| compound | symmetry | case | functional | remark | result |
|---|---|---|---|---|---|
| ordered SrS$_{0.5}$Se$_{0.5}$ | P4/mmm, no. 123 | - | optB88-vdW | - | mean atomic volume 29 Å3/atom |
| Sc-In-Ga-Al compound ScInGaAl | Pmmm, no. 47 | - | HSE06 | - | mean density of states in a window of roughly ±0.2 eV centred on E$_{F}$ 0.379 states/eV per atom |
| Mg3ZnSi4As8 | P1 | - | mTASK | - | hole effective mass m$_{h}$* harmonically averaged over directions 0.373 mₑ |
| CaAg3Ge | P4mm | - | PBEsol | - | formation energy from the elements -0.2 eV/atom |
| In$_{4}$Al$_{4}$NAs$_{7}$ | R3m, no. 160 | at 1 GPa | HSE06 | - | mean atomic volume 24 Å3/atom |
| ordered Sc$_{0.4}$In$_{0.4}$Al$_{0.2}$N | R$\bar{3}$m, no. 166 | - | HSE06 | - | calculated direct band gap 3.068 eV |
| Sr$_{2}$MgSb$_{2}$ (strontium magnesium antimonide) | Cmc2$_{1}$, no. 36 | uniaxial [001] strain of -0.8% | r2SCAN | without LO-TO splitting | highest optical phonon frequency at Γ 253 cm-1 |
| Ra3Sr3SO5 | Cm | - | LDA | doubtful | hole effective mass m$_{h}$* harmonically averaged over directions 1.381 mₑ |
| Ag-Al compound Ag$_{3}$Al$_{5}$ | P$\bar{6}$m2, no. 187 | - | PET-OMat-S (machine-learned potential) | - | C$_{44}$ 9.22 GPa; VRH Poisson's ratio 0.389; polycrystalline longitudinal sound velocity 4.388 km/s; polycrystalline shear wave velocity 1.869 km/s; elastic Debye temperature θ$_{D}$ 245.5 K |
| CuNi2AuN | P4/mmm | - | AM05 | - | calculated bandgap 0.0 eV |
| ordered CsHgBrI$_{0.5}$Cl$_{1.5}$ | Pm, no. 6 | - | PBEsol | - | calculated bandgap 2.1 eV |
| Mo-Co-Rh-Ga compound MoCoRh$_{5}$Ga | Pmmm, no. 47 | - | r2SCAN | doubtful: the reference from which the result counts may be unsound | formation energy from the elements -0.2 eV/atom |
| orthorhombic CuGeO3 | Pmma | +1% biaxial strain in the (001) plane | r²SCAN+rVV10 | not the ground state | largest atomic spin magnetic moment 0.689 Bohr magnetons |
| ordered SnSi$_{1.5}$Ge$_{0.5}$C$_{2}$ | P3m1, no. 156 | - | r2SCAN | - | formation energy from the elements 0.4 eV/atom |
| double perovskite Sr$_{2}$AlNbO$_{6}$ | - | uniaxial [110] strain of +1.6% | r2SCAN | - | strain energy E$_{s}$ 2.722 meV per atom; uniaxial stress (+ tensile, − compressive) 4.583 GPa |
| InGaSe2 | Cc | - | r2SCAN | - | mean interatomic distance between gallium and its 4 nearest neighbouring atoms 2.421 angstrom |